Simulation summary

When a surface W atom (bonded to H and 10 W, and to 2 C of the adsorbate; 0.1 Å above the adsorbate-free surface's top heavy atom) beside intact adsorbed acetylacetone (enol) on clean W(110) (0.88 nm⁻² coverage) is calculated with r2SCAN on r2SCAN+rVV10 geometries, the ground-state Bader charge of W is 0.19 e and the Q_Bader of W (final state, incl. core-hole charge) is -0.39 e.
We ran r2SCAN on r2SCAN+rVV10 geometries on a W atom (in C12H31N4W; bonded to 4 N, and to O of the surface) of reacted W(NtBu)2(NMe2)2 (turned into C12H31N4W (with H from the slab, on O)) on SiO2(0001) (α-quartz, 9.7 geminal silanols/nm²) (0.70 nm⁻² coverage) (remark: other products may be lower) and found that its ground-state Bader charge of W is 2.49 e, its Q_Bader of W (final state, incl. core-hole charge) is 2.25 e and its ΔN_Bader of the adsorbate (core-hole state minus ground state, overestimates charge transfer) is 0.14.
We ran r2SCAN+rVV10 on W adatom on freestanding pristine h-BN monolayer, biaxially stretched by 6% (at its final position after adsorption) and found that its W Bader charge is 0.16 e, its Hirshfeld spin population of W, N↑ − N↓ is 5.37 μB, its total spin moment M_tot is 6 μB, its shortest W–N distance d_min is 2.56 angstrom and its shortest W–B distance d_min is 2.61 angstrom.
When vacancy-mediated migration of W in Nb4N3 [I4/mmm, No. 139] (substituting for Nb, as a complex with a vacant Nb site) is calculated with r²SCAN, the Q_B(W, TS) from Bader charge analysis is 0.83 e, the μ(W) at the transition state is 0.59 μB, the saddle-point relaxation volume is -2.8 Å³, the shortest W–N separation in the transition-state geometry is 2.02 angstrom and the shortest W–Nb separation in the transition-state geometry is 2.53 angstrom.
We ran r²SCAN on vacancy-mediated migration of W in ruthenium aluminide (RuAl) [Pm-3m, No. 221] (substituting for Al, as a complex with a vacant Al site) and found that its Q_B(W, TS) from Bader charge analysis is 0.89 e, its μ(W) at the transition state is 0.0 μB, its saddle-point relaxation volume is 3.8 Å³ and its shortest W–Ru separation in the transition-state geometry is 2.34 angstrom.
We ran r²SCAN on interstitial W diffusion in titanium silicon carbide (Ti3SiC2) [P63/mmc, No. 194] and found that its Q_B(W, TS) from Bader charge analysis is -0.70 e, its μ(W) at the transition state is 0.0 μB, its saddle-point relaxation volume is 15.9 Å³, its shortest W–Si separation in the transition-state geometry is 2.42 angstrom and its shortest W–Ti separation in the transition-state geometry is 2.52 angstrom.
When Ta at the W position in 2H-tungsten disulfide [P63/mmc, No. 194] (2H polytype, at the measured lattice, charge -1, atom: W with 6 S at 2.40 to 2.41 Å, 3.2 Å from the defect) is calculated with r²SCAN, the ground-state Bader charge of W is 1.32 e and the Δq_Bader(W) relative to the pristine bulk is -0.04 e.
When a W atom (bonded to 6 F, and to O of the surface) of intact adsorbed WF6 on clean m-HfO2(-111) (0.76 nm⁻² coverage) is calculated with r2SCAN on r2SCAN+rVV10 geometries (remark: at best metastable, as a reacted form is lower; less sure, as electrons probably drifted into a level that the hole pulls down), the Q_Bader of W (final state, incl. core-hole charge) is 3.16 e and the ΔN_Bader of the adsorbate (core-hole state minus ground state, overestimates charge transfer) is 0.51.
We ran r²SCAN on W migration by the interstitial mechanism in Nb2N [P-31m] and found that its Q_B(W, TS) from Bader charge analysis is -0.23 e, its μ(W) at the transition state is 0.0 μB, its saddle-point relaxation volume is 19.6 Å³, its shortest W–N separation in the transition-state geometry is 2.09 angstrom and its shortest W–Nb separation in the transition-state geometry is 2.31 angstrom.
When an added W atom in a-W36Si14N50 (atom relaxed after insertion at the largest voids, unweighted mean over sites) is calculated with r²SCAN (remark: a learned potential made the glass), the electrons lost by W at the lowest-barrier hop's transition state (Bader analysis) is 1.42 e, the volume of the Bader basin of W at the easiest hop's saddle is 14.5 Å³, the magnetic moment of W at the saddle point of the lowest-barrier hop is 0.1 μB and the nearest-neighbor distance of W at the saddle point of the lowest-barrier hop is 1.95 angstrom.
When one W atom on free-standing graphene with a divacancy (where it lands) is calculated with r2SCAN+rVV10, the W Bader charge is 1.59 e, the Hirshfeld spin population of W, N↑ − N↓ is 0.21 μB, the total spin moment M_tot is 0 μB and the shortest W–C distance d_min is 2.03 angstrom.
We ran r²SCAN on interstitial W diffusion in titanium diboride (TiB2) [P6/mmm, No. 191] and found that its Q_Bader(W), lowest-energy state is 0.96 e, its local magnetic moment on W in the most stable configuration is 0.0 μB, its defect relaxation volume in the ground state is 20.7 Å³, its shortest W-B distance in the lowest-energy state is 2.32 angstrom and its shortest W-Ti distance in the lowest-energy state is 2.48 angstrom.
When a W atom (in C4O4W; bonded to 4 C, and to 3 Ir of the surface) of reacted W(CO)6 (split into C4O4W (on Ir) and 2 × CO (on Ir)) on clean Ir(111) (0.98 nm⁻² coverage) is calculated with r2SCAN on r2SCAN+rVV10 geometries (remark: other products may be lower), the ground-state Bader charge of W is 1.46 e, the Q_Bader of W (final state, incl. core-hole charge) is 1.05 e and the ΔN_Bader of the adsorbate (core-hole state minus ground state, overestimates charge transfer) is 1.09.
When an added W atom in a-Ti35Al15N50 (atom relaxed after insertion at the largest voids, unweighted mean over sites) is calculated with r²SCAN (remark: a learned potential made the glass), the electrons lost by W at the lowest-barrier hop's transition state (Bader analysis) is 0.62 e, the volume of the Bader basin of W at the easiest hop's saddle is 19.0 Å³, the magnetic moment of W at the saddle point of the lowest-barrier hop is 0.3 μB and the nearest-neighbor distance of W at the saddle point of the lowest-barrier hop is 1.99 angstrom.
We ran r²SCAN on W on Al's site in NiAl [Pm-3m] and found that its net Bader charge of tungsten is 0.38 e, its W site moment, m(W) is 0.0 μB, its relaxation volume is 5.1 Å³, its closest W-Ni contact is 2.48 angstrom and its closest W-Al contact is 2.89 angstrom.
We ran r2SCAN+rVV10 on single W atom on free-standing ML 1T-SnS2 with a top-bottom S vacancy pair at the shortest possible separation (at its final position after adsorption) and found that its W Bader charge is 0.95 e, its Hirshfeld spin population of W, N↑ − N↓ is 0.00 μB, its total spin moment M_tot is 0 μB, its shortest W–S distance d_min is 2.21 angstrom and its shortest W–Sn distance d_min is 2.59 angstrom.
We ran r²SCAN on vacancy-mediated migration of W in zirconium diboride (ZrB2) [P6/mmm, No. 191] (substituting for Zr, as a complex with a vacant Zr site) and found that its Q_Bader(W), lowest-energy state is 0.98 e, its local magnetic moment on W in the most stable configuration is 0.0 μB, its defect relaxation volume in the ground state is -10.2 Å³, its shortest W-B distance in the lowest-energy state is 2.50 angstrom and its shortest W-Zr distance in the lowest-energy state is 3.15 angstrom.
When an added W atom in a-W50Si20N30 (atom relaxed after insertion at the largest voids, unweighted mean over sites) is calculated with r²SCAN (remark: a learned potential made the glass), the electrons lost by W at its resting site (Bader analysis) is 0.88 e, the atoms-in-molecules (AIM) volume of W at its stable site is 13.9 Å³, the m_W at the local minimum is 0.0 μB and the first-neighbour distance of the W atom at its local energy minimum is 2.03 angstrom.
When one W atom on free-standing monolayer 1H-MoS2 with two neighbouring S vacancies in the upper face (where it lands from above) is calculated with r2SCAN+rVV10, the W Bader charge is 0.53 e, the Hirshfeld spin population of W, N↑ − N↓ is 0.07 μB, the total spin moment M_tot is 0 μB, the shortest W–Mo distance d_min is 2.36 angstrom and the shortest W–S distance d_min is 2.42 angstrom.
When a W atom (bonded to 1 O at 2.04 Å and 10 W at 2.71 to 3.18 Å; bonded to the added O; 4.4 Å into the electrode from the electrode's outer plane) at interstitial O (3.5 Å into the electrode from the electrode's outer plane) in a stack of monoclinic-phase HfO2(010) capacitor with W(110) electrodes and 5.6 excess O atoms per nm² is calculated with r²SCAN (remark: one small model of the interface), the ground-state Bader charge of W is 0.28 e.
We ran r²SCAN on a W atom (bonded to 13 W at 2.65 to 3.29 Å and 1 Hf at 3.47 Å; 1.4 Å into the electrode from the electrode's outer plane that the polarization points towards) in a stack of orthorhombic Hf0.5Zr0.5O2 between W(001) electrodes (remark: one small model of the interface) and found that its ground-state Bader charge of W is 0.04 e.
We ran r2SCAN on r2SCAN+rVV10 geometries on a W atom (in F5W; bonded to 5 F, and to 2 Al of the surface) of reacted WF6 (split into F5W (on Al) and F (on Al)) on clean Al(111) (0.91 nm⁻² coverage) (remark: other products may be lower) and found that its ground-state Bader charge of W is 1.47 e, its Q_Bader of W (final state, incl. core-hole charge) is 1.18 e and its ΔN_Bader of the adsorbate (core-hole state minus ground state, overestimates charge transfer) is 1.17.
We ran r²SCAN on tungsten on an osmium site at an I2-type (0001) stacking fault in osmium (Os) [P63/mmc, No. 194] and found that its Q_Bader(W), site nearest the fault plane is 1.04 e, its shortest interatomic distance from W at the site adjacent to the fault plane (closest site) is 2.692 angstrom, its tungsten Bader net charge away from the fault (bulk-like site) is 1.07 e, its shortest bond length of W in the bulk-like region away from the fault is 2.684 angstrom and its relaxation volume far from the fault is 1.7 Å³.
When an interstitial H atom in 2H-tungsten diselenide (2H polytype, experimental lattice constants, charge state +1) is calculated with r²SCAN, the 3-atom average of the W net atomic charge (Bader) at 1.9 Å from the defect center is 1.16 e, the 6-atom average of the Se net atomic charge (Bader) at 2.6 Å from the defect center is -0.49 e, the 3-atom average of the W net atomic charge (Bader) at 3.8 Å from the defect center is 1.10 e and the 3-atom average of the Se net atomic charge (Bader) at 4.1 Å from the defect center is -0.52 e.